DFT results

| crystal | symmetry | theory | result |
|---|---|---|---|
| SrCo3(P2O7)2 | P21/c | r2SCAN+U shifted to the HSE06 gap | direct-transition absorption onset at α = 1 × 10⁴ cm⁻¹ 4.89 eV; calculated offset of the absorption onset above the band gap 0.09 eV; direct-transition absorption onset at α = 10 × 10⁴ cm⁻¹ 6.89 eV; α_dir(589 nm) 0.00 per μm; ideal solar cell efficiency for a 0.5 μm thick absorber with direct absorption only 0.0 % |
| BiCu6O8 (bismuth copper oxide) | Fm-3m | r2SCAN+U | plasma energy ħω_p 0.29 eV; square root of the mean-square Fermi velocity 1.14 ×10⁵ m/s; product of resistivity and mean free path 757 ×10⁻¹⁶ Ω m² |
| C6H5AgN2O2S | P212121 | r2SCAN+rVV10 | shortest C–H distance 1.08 Å; shortest C–O distance 1.25 Å; shortest C–N distance 1.33 Å; shortest C–S distance 1.75 Å; shortest Ag–N distance 2.26 Å |
| Cs6Au2IBr3 | C2/m | r2SCAN+rVV10 | 4p-projected electron count per Br site in the occupied bands 5.8; barycentre of the filled part of the Br 4p band referenced to the valence band edge Ev -1.36 eV |
| Pd-Cu compound PdCu7 | Fm-3m | r²SCAN | elastic stiffness C11 210 GPa; elastic stiffness C12 144 GPa; elastic stiffness C44 92.5 GPa |
| Ba2LaTaO6 (barium lanthanum tantalum oxide) | P21/c | r²SCAN | density ρ 7.08 g/cc |
| Co-Pt compound Co3Pt5 | Cmmm | r²SCAN | D(EF) with spin-orbit interaction 0.81 per eV per atom; E_coh (SOC) 5.06 eV per atom |
| CsBi2Br7 (cesium bismuth bromide) | P-1 | r2SCAN+rVV10 | electron effective mass 1.60 mₑ |
| Pd8AlP2 (palladium aluminum phosphide) | C2/m | r²SCAN | L* (CIELAB colour) 79; CIE 1976 a* coordinate 0.00; color parameter b* 3; C* 3 |
| Rb2AgBr3 | Pnma | r2SCAN+rVV10 | elastic stiffness C44 8.4 GPa; elastic stiffness C55 8.2 GPa; elastic stiffness C66 11.2 GPa |
| spinel MgIn2O4 | Fd-3m | r2SCAN+SOC | SOC-corrected r2SCAN band gap 2.60 eV |
| CsK3Au2H6 | P-3m1 | r²SCAN | shortest Au–H distance 1.71 Å; shortest K–H distance 2.62 Å; shortest Cs–H distance 3.06 Å |
| TlCoFe2Br8 (thallium cobalt iron bromide) | P1 | r2SCAN+U+rVV10 | shortest Fe–Br distance 2.32 Å; shortest Co–Br distance 2.50 Å; shortest Tl–Br distance 3.17 Å |
| Sc2TiInC (scandium titanium indium carbide) | P4/mmm | r²SCAN | shortest Ti–C distance 2.14 Å; shortest Sc–C distance 2.26 Å; shortest Sc–In distance 3.11 Å |
| Ta-Nb-W compound TaNb2W | P2/m | r²SCAN | reflectance at a wavelength of 450 nm 53 %; reflectance at a wavelength of 550 nm 55 %; reflectance at a wavelength of 633 nm 55 %; reflectance at a wavelength of 650 nm 56 % |
| C22H40N14S4 | P-1 | r2SCAN+rVV10 | calculated bandgap 2.90 eV |
| ZnGa2Te2Se2 | P1 | r2SCAN+rVV10 | bulk modulus B0 42 GPa |
| NiPd2Se4 (nickel palladium selenide) | C2/m | r²SCAN | calculated bandgap 0.00 eV |
| CaAu4As2 (calcium gold arsenide) | R-3m | r²SCAN | D(EF) with spin-orbit interaction 0.14 per eV per atom |
| SrRuPdGe2 (strontium ruthenium palladium germanide) | I-4m2 | r²SCAN | bulk modulus B0 87 GPa |
| Sr-Ir-In compound Sr3Ir2In3 | Cmcm | r²SCAN | absorptive part of the interband relative permittivity at 0.5 eV 61; absorptive part of the interband relative permittivity at 0.75 eV 45; absorptive part of the interband relative permittivity at 1 eV 34; absorptive part of the interband relative permittivity at 1.25 eV 19; absorptive part of the interband relative permittivity at 1.5 eV 14; absorptive part of the interband relative permittivity at 2 eV 14 |
| Sr4CrNb3O12 | Im-3m | r2SCAN+U | unscreened plasma energy of the conduction electrons 2.42 eV; lowest bulk plasmon energy 1.52 eV; transparency window width above the plasmon energy 1.49 eV; solar energy absorption of an opaque layer 74 %; luminous transmittance of a 10 nm thick film 95 %; mean imaginary part of the interband dielectric function from 800 to 2500 nm 5.4 |
| TiCuAu2 | Pmmn | r²SCAN | L* (CIELAB colour) 74; CIE 1976 a* coordinate 3; color parameter b* -1; C* 3 |
| CsCuF6 (cesium copper fluoride) | R-3m | r2SCAN shifted to the HSE06 gap | no(589 nm) 2.01; index of refraction along c at a wavelength of 589 nm 1.94 |